Computed values

According to DFT-r2SCAN, Mg3Pt2Zn2 (space group C2/m) has a resistivity–mean free path product along the worst axis of 9.69 ×10⁻¹⁶ Ω m².
According to DFT-r2SCAN, SrAu (space group Pnma) has a resistivity–mean free path product along the worst axis of 29.8 ×10⁻¹⁶ Ω m².
At the DFT-r2SCAN level, Ti2PdAl3 (space group P63/mmc) shows a resistivity–mean free path product along the worst axis of 28.2 ×10⁻¹⁶ Ω m² and a transport spin polarization Pt of -10 %.
At the r2SCAN+rVV10 level, RuBi4 (space group P4/nbm) shows a resistivity–mean free path product along the worst axis of 26.7 ×10⁻¹⁶ Ω m².
According to DFT-r2SCAN, LaAg4Al2 (space group I4/mmm) has a resistivity–mean free path product along the worst axis of 16.3 ×10⁻¹⁶ Ω m².
According to r2SCAN+rVV10, Y4BBr6 (space group Pbam) has a resistivity–mean free path product along the worst axis of 468 ×10⁻¹⁶ Ω m².
According to DFT-r2SCAN, Ni2Pd5Au2 (space group P-1) has a resistivity–mean free path product along the worst axis of 13.7 ×10⁻¹⁶ Ω m² and a transport spin polarization Pt of 51 %.
At the DFT-r2SCAN level, Ti3Ir3Ge2Si (space group P-62m) shows a resistivity–mean free path product along the worst axis of 29.3 ×10⁻¹⁶ Ω m².
At the DFT-r2SCAN level, Rh2PdIn3 (space group P-3m1) shows a resistivity–mean free path product along the worst axis of 20.1 ×10⁻¹⁶ Ω m².
According to DFT-r2SCAN, Ca2MnSi2 (space group C2/m) has a resistivity–mean free path product along the worst axis of 180 ×10⁻¹⁶ Ω m².
At the DFT-r2SCAN level, CePtSi2 (space group Cmcm) shows a resistivity–mean free path product along the worst axis of 27.3 ×10⁻¹⁶ Ω m².
At the DFT-r2SCAN level, ScCoIn (space group Cmcm) shows a resistivity–mean free path product along the worst axis of 24.9 ×10⁻¹⁶ Ω m² and a transport spin polarization Pt of 63 %.